Simulation summary

formula & symmetry & theory & result \\
\hline
RbEu2Br5 & I4/mcm, No. 140 & r2SCAN+rVV10 & average volume per atom 31.3 Å^3/atom \\
Sc3SiN & P4/mbm, No. 127 & r²SCAN & mean net atomic charge of Sc from Bader analysis 1.49 e; mean net atomic charge of Si from Bader analysis -2.45 e; mean net atomic charge of N from Bader analysis -2.04 e \\
Zr2VPdN & P4/mmm, No. 123 & r²SCAN & Zr 4d partial density of states at the Fermi level per eV per Zr atom 0.43; V 3d partial density of states at the Fermi level per eV per V atom 0.22; Pd 4d partial density of states at the Fermi level per eV per Pd atom 0.20; N 2p partial density of states at the Fermi level per eV per N atom 0.016 \\
Y2In2AlSn3 & Pmmm, No. 47 & r²SCAN & average Bader volume of Y 16.9 Å3; average Bader volume of In 25.9 Å3; average Bader volume of Al 22.4 Å3; average Bader volume of Sn 29.1 Å3 \\
Cu3PSe4 (copper selenophosphate) & Pmn21, No. 31 & r2SCAN shifted to the HSE06 gap & theoretical absorption threshold measured from the band-gap energy 0.07 eV; E_onset (direct absorption, α = 10/μm) 1.71 eV; direct optical absorption coefficient α at λ = 589 nm 13 per μm; ideal solar cell efficiency η (thickness L = 0.5 μm, direct absorption) 30.5 % \\
SrCoHf2N4 & Cmcm & r²SCAN & electron mass parallel to the a-axis 0.48 mₑ; electron mass parallel to the b-axis 1.8 mₑ; electron effective mass along c 3.4 mₑ \\
Y4Ag3In2 & C2/m, No. 12 & r²SCAN & volume-normalised absorption cross-section of a small spherical particle in water over 400–700 nm 19 μm²/μm³; volume-normalised absorption cross-section of a small spherical particle in water over 700–1350 nm 5.7 μm²/μm³ \\
Sc6Zr2N & C2/c & r²SCAN & DOS(EF) 0.73 per eV per atom \\
K4Ti2(PO4)F9 & P21/c, No. 14 & r²SCAN & average Bader volume of K 19.5 Å3; average Bader volume of Ti 6.5 Å3; average Bader volume of P 2.8 Å3; average Bader volume of O 16.6 Å3; average Bader volume of F 15.7 Å3 \\
Zr2Ru3In & P4/mmm, No. 123 & r²SCAN & modulus of elasticity in shear 88.1 GPa; elastic modulus (E) 229 GPa; Poisson ratio (ν) 0.30; density ρ 9.77 g/cm3; incompressibility K 188 GPa; elastic anisotropy (universal index) 0.16 \\
Li4Pd2TlGe & P-4m2, No. 115 & r²SCAN & bare conduction-electron plasma energy Ep 6.11 eV; lowest principal unscreened plasma frequency 5.62 eV; lowest plasmon energy ħω_pl 11.85 eV; quasi-static Q_LSPR (−ε1/ε2) at 633 nm 3.2; absorptance averaged over the solar spectrum in the opaque limit 21 %; light transmittance τv of a 10 nm layer 60 % \\
RuPd3As2 & Ibam & r²SCAN & average Bader volume of Ru 14.4 Å3; average Bader volume of Pd 16.8 Å3; average Bader volume of As 15.2 Å3 \\
MgZn2Ga8 & C2/m, No. 12 & r²SCAN & imaginary dielectric function ε2 (interband only) at 0.5 eV 246; imaginary dielectric function ε2 (interband only) at 0.75 eV 156; imaginary dielectric function ε2 (interband only) at 1 eV 91; imaginary dielectric function ε2 (interband only) at 1.25 eV 63; imaginary dielectric function ε2 (interband only) at 1.5 eV 43; imaginary dielectric function ε2 (interband only) at 2 eV 24 \\
TlBa2YO5 & Cmc21, No. 36 & r²SCAN & valence-band separation Ev1 − Ev2 0.00 eV \\
InSn3 & Immm, No. 71 & r²SCAN & DOS(EF) 0.41 per eV per atom \\
ZnGa2SeS3 & P1, No. 1 & r2SCAN with spin–orbit coupling & r²SCAN bandgap including SOC 2.57 eV \\